First-principles data

ZrLaGe(001) surface in #139 by RPBE => RPBE E_ads(NH₃, molecular) -0.49 eV